First-principles data

r2SCAN on r2SCAN+rVV10 geometries run on hydroxylated MgO(111), with 13.1 bridging OH per nm², surface Mg atom (bonded to 5 O, and to O of the adsorbate; 1.1 Å below the adsorbate-free surface's top heavy atom; one of 3 alike) beside the adsorbed product of the step OH* + CF3COOH → O2CCF3* + H2O, coverage 1.09 per nm² (remark: the product may have lower forms) finished: Bader effective charge of magnesium in the ground state = 1.67 e, Q_Bader of Mg (final state, incl. core-hole charge) = 2.32 e, range of initial-state Mg 2p3/2 core-level shifts among like atoms (max − min) = 0.17 eV
r2SCAN run on beta-trisilicon tetranitride [#176], nearest-neighbor C_Si–Mg_Si pair, charge -2, atom: Mg with 4 N at 1.94 to 2.02 Å, part of the defect finished: ground-state partial charge on magnesium from Bader analysis = 1.63 e
r2SCAN run on interstitial Mg in a-SiN:H with 20 at.% H, charge state q = 0, lowest-energy site per supercell, averaged over supercells (remark: the glass is a bond-switching model; the guest binds to a flaw of the glass in some cells) finished: net Bader charge of Mg = 1.73 e, total magnetic moment = 0 μB
r2SCAN run on extra Mg atom in PSG with P:Si = 1:8, charge state q = +1, lowest-energy site per supercell, averaged over supercells (remark: the glass is a bond-switching model; an electronic state is unsure) finished: net Bader charge of Mg = 1.58 e, total magnetic moment = 1 μB
r2SCAN run on Mg on Ti's site in amorphous Ti42Si8N50, mean over sites (remark: a learned potential made the glass) finished: net Bader charge of Mg = 1.70 e, atomic volume of Mg from Bader analysis = 5.0 Å³, on-site magnetic moment of Mg = 0.0 μB, shortest interatomic distance from Mg = 2.03 Å
r2SCAN run on monoclinic hafnium(IV) oxide [#14], nearest-neighbor F_O–Mg_Hf pair, charge -1, on the O site with 3 Hf at 2.04 to 2.14 Å, atom: Mg with 6 O at 2.01 to 2.48 Å and 1 F at 2.19 Å, part of the defect finished: ground-state partial charge on magnesium from Bader analysis = 1.71 e
r2SCAN run on MIM structure with a monoclinic HfO₂(010) dielectric, TiN(001) electrodes and 3.7 × 10¹⁴ cm⁻² of excess O, added Mg atom (bonded to 5 O at 1.96 to 2.17 Å; 3.2 Å into the monoclinic HfO2(010) from the electrode's outer plane) at Mg on Hf's site (3.2 Å into the monoclinic HfO2(010) from the electrode's outer plane) in a stack (remark: one small model of the interface) finished: Bader atomic charge QB(Mg) in the electronic ground state = 1.77 e, change in the atom's electron count on creating its core hole, for bands within about 1 eV of the Fermi level = 0.00
r2SCAN run on α-aluminum(III) oxide [#167], nearest-neighbor Mg_Al–V_O pair, charge +1, atom: Mg with 5 O at 1.91 to 2.06 Å, part of the defect finished: ground-state partial charge on magnesium from Bader analysis = 1.65 e